{"formula": "amorphous In-Zn mixed oxide with a molar In-to-Zn ratio of 1:5", "case": "O atom (bonded to 1 In and 3 Zn; 3.07 Å from the defect) at an O vacancy (charge +2; the missing O was bonded to 1 In and 2 Zn; nearest metals In at 2.1 Å, Zn at 2.3 Å, Zn at 2.4 Å, Zn at 3.1 Å and Zn at 3.1 Å)", "xc": "r2SCAN", "remark": "not checked against measurements; a learned potential made the glass; without the cell's charged background, about 0.2 eV higher per unit of positive charge; with the core hole its sign may differ", "O 1s XPS binding energy shift (initial-state approximation) referenced to the mean of all O sites in the defect-free film [eV]": 0.04, "initial-state O 1s core-level binding energy shift relative to the same atom in the defect-free structure [eV]": -0.19}
{"formula": "amorphous Ga-Zn mixed oxide with a molar Ga-to-Zn ratio of 1:1", "case": "O atom (bonded to 2 Ga and 1 Zn; 2.61 Å from the defect) at an O vacancy holding one H (charge +1; as H on metal; the missing O was bonded to 2 Ga and 1 Zn; nearest metals Ga at 1.6 Å, Ga at 2.0 Å, Zn at 2.5 Å, Zn at 3.1 Å and Zn at 3.3 Å)", "xc": "r2SCAN", "remark": "not checked against measurements; a learned potential made the glass; without the cell's charged background, about 0.2 eV higher per unit of positive charge; with the core hole its sign may differ", "O 1s XPS binding energy shift (initial-state approximation) referenced to the mean of all O sites in the defect-free film [eV]": -0.47, "initial-state O 1s core-level binding energy shift relative to the same atom in the defect-free structure [eV]": 0.22}
{"formula": "amorphous In-Ga-Zn-O (In:Ga:Zn = 1:4:1)", "case": "Ga atom (neighbours O at 1.92, 1.96, 1.98 and 2.01 Å; nearest metal Ga at 2.91 Å; 2.07 Å from the defect) with the most spin in its sphere at an O vacancy holding one H (charge 0; as H on metal; the missing O was bonded to 2 Ga; nearest metals Ga at 1.7 Å, Ga at 2.1 Å, Ga at 2.7 Å, Zn at 2.8 Å and Zn at 3.1 Å)", "xc": "r2SCAN", "remark": "not checked against measurements; a learned potential made the glass; it may ionize in a larger cell; this method's Ga and In couplings were 30 to 70% too small in two measured radicals; the isotropic part lacks core polarization; this form is never the stable one in HSE06", "isotropic ⁶⁹Ga hyperfine interaction A_iso [MHz]": 1523, "⁶⁹Ga hyperfine tensor principal component with the smallest absolute value [MHz]": 1471, "principal value of A(⁶⁹Ga) with the second-largest magnitude [MHz]": 1473, "principal ⁶⁹Ga hyperfine coupling constant of largest magnitude [MHz]": 1624}
{"formula": "H in place of one Mo atom 2.4 Å below the Si-terminated hexagonal MoSi2(10-11) surface", "case": "H sits at the side of the vacancy, whose formation is included", "xc": "r2SCAN+rVV10 on rescaled rev-vdW-DF2 geometries", "remark": "the same calculation in rev-vdW-DF2 missed its lab check on pure metals", "ΔE_sub for H replacing Mo, gas-phase ½ H2 and solid Mo references [eV]": 3.19, "segregation energy E_seg with respect to the same type of site at a depth of 4.6 Å (negative if this site is favoured) [eV]": -0.53}
{"formula": "amorphous In-Ga-Zn-O (In:Ga:Zn = 1:3:6)", "case": "Ga atom (with a share of the trapped electrons; neighbours O at 1.92, 1.93 and 1.94 Å; nearest metal Zn at 2.41 Å; 3.89 Å from the defect) at an O vacancy holding one H (charge -1; as H on metal; the missing O was bonded to 1 Ga and 3 Zn; nearest metals Ga at 1.8 Å, Zn at 2.0 Å, Zn at 2.0 Å, Zn at 2.6 Å and In at 3.3 Å)", "xc": "LAK ΔSCF on r2SCAN geometries", "remark": "not checked against measurements; a learned potential made the glass; it may ionize in a larger cell; metals trap two of the electrons, and in HSE06 such forms are almost never as stable as charge +1; without the cell's charged background, about 0.2 eV higher per unit of positive charge", "ΔBE(Ga 2p) relative to the Ga mean in the defect-free film [eV]": -0.90}
{"formula": "AlCo", "sg": "Pm-3m, no. 221", "case": "in shear on (123) along [11-1], other stresses relaxed", "xc": "r2SCAN", "remark": "run without spin, though a magnetic state lies lower at the highest stress", "Cauchy shear stress at 21% shear strain [GPa]": 20.1, "Cauchy shear stress at 24.5% shear strain [GPa]": 20.5, "Cauchy shear stress at 26.2% shear strain [GPa]": 20.3, "Cauchy shear stress at 28% shear strain [GPa]": 19.6}
{"formula": "H2(ads) → 2 H(ads) on the Ru(10-15) surface with a preadsorbed dmbd coverage of 1.8 nm⁻²", "case": "1.69 nm² cell, dmbd: 2,3-dimethylbutadiene", "xc": "rev-vdW-DF2", "remark": "this method missed its lab check on clean surfaces' barriers; no saddle was found on the path; the clean surface's cell may differ in width", "E_max(covered) − E_max(clean) along the proposed path, each referenced to the gas [eV]": -0.04}
{"formula": "rhombohedral AlLaO3", "sg": "R-3c, no. 167", "case": "Sr_La, net spin 2 μB at charge +1 and 1 μB at charge 0", "xc": "DD-r2SCAN", "remark": "from an extrapolated curve; such barriers missed their lab check, and real ones can be far lower", "hole capture barrier Eb (classical, CCD, initial charge state q = 0) [eV]": 0.04, "Marcus activation energy for hole capture by the defect in charge state 0 [eV]": 0.06}
{"formula": "Ga2O3 in the amorphous state", "case": "O atom (bonded to 3 Ga; 3.19 Å from the defect) at an O vacancy holding one H (charge -1; as H on metal; the missing O was bonded to 3 Ga; nearest metals Ga at 1.5 Å, Ga at 1.7 Å, Ga at 2.0 Å, Ga at 3.1 Å and Ga at 3.3 Å)", "xc": "r2SCAN", "remark": "such values missed their lab check; a learned potential made the glass; metals trap two of the electrons", "¹⁷O NMR quadrupolar coupling parameter C_Q [MHz]": 5.80, "asymmetry parameter η of the electric field gradient tensor": 0.32}
{"formula": "SnZn2O4", "sg": "P4_122, no. 91", "case": "Pt_Sn", "xc": "r2SCAN with HSE06 band edges", "remark": "a charge may not be stable; the carriers may be the host's own", "q_max (stable charge states) [e]": 2}
{"formula": "rutile SnO2", "sg": "P4_2/mnm, no. 136", "case": "Mn_Sn, charge -1, spin 2, about C2h symmetry, nucleus: Sn with 6 O at 2.06 to 2.10 Å, 3.66 Å from the atom with the most spin, mean of 2 alike", "xc": "r2SCAN on HSE06 geometries", "remark": "the isotropic part lacks core polarization", "a_iso(¹¹⁹Sn) [MHz]": -26.1, "A_dip(¹¹⁹Sn) (A∥ = A_iso + 2A_dip) [MHz]": -0.80}
{"formula": "amorphous In-Ga-Zn-O (In:Ga:Zn = 3:2:1)", "case": "O atom (bonded to 3 Ga; 3.07 Å from the defect) at an O vacancy (charge 0; the missing O was bonded to 2 In and 1 Ga; nearest metals In at 1.7 Å, In at 1.9 Å, Ga at 2.6 Å, Ga at 3.1 Å and Ga at 3.4 Å)", "xc": "r2SCAN", "remark": "not checked against measurements; a learned potential made the glass; with the core hole its sign may differ", "O 1s XPS binding energy shift (initial-state approximation) referenced to the mean of all O sites in the defect-free film [eV]": 0.36, "initial-state O 1s core-level binding energy shift relative to the same atom in the defect-free structure [eV]": 0.03}
{"formula": "cluster of 6 Zn atoms on the clean rutile TiO2(110) surface", "case": "lowest flat-lying form", "xc": "r2SCAN+rVV10", "remark": "depends on the slab's thickness; the flat form isn't level", "minimum Zn-Zn interatomic distance in the cluster [angstrom]": 2.32, "shortest interatomic distance to O in the surface [angstrom]": 1.88, "overall charge state of the cluster from Bader charge analysis [e]": 2.33, "μ_spin(cluster), Hirshfeld [μ_B]": 0.5, "binding energy of the cluster to the surface, relative to the free cluster in the same frozen geometry (positive if bound) [eV]": 5.78}
{"formula": "AlN(0001) with 0.75 F per top-layer Al atom", "case": "intact adsorbed BCl3, coverage 1.00 per nm²", "xc": "r2SCAN on r2SCAN+rVV10 geometries", "remark": "the slab has an unscreened polarization field; a bond of the surface opens", "adsorbate-induced VL shift vs. the surface before adsorption [eV]": 0.74}
{"formula": "3R-MoS2", "case": "K_Mo", "xc": "HSE06", "remark": "a charge may not be stable; a further charge may be stable", "lowest value of q among the stable charge states [e]": -3}
{"formula": "SiO2/GaN system (polar GaN orientations)", "case": "N atom (bonded to 1 Si at 1.77 Å and 3 Ga at 1.93 to 2.00 Å; bonded to the added Si; 1.6 Å into the GaN from the interface at the Ga face (0001) of GaN) at a Ga dangling bond (backed by three N) with Si in place of the Ga (charge +1; spin moment 1 μB; 0.9 Å into the GaN from the interface at the Ga face (0001) of GaN) in a stack", "xc": "HSE06", "remark": "one small model of the interface", "q_N (IAO, ground state) [e]": -0.92}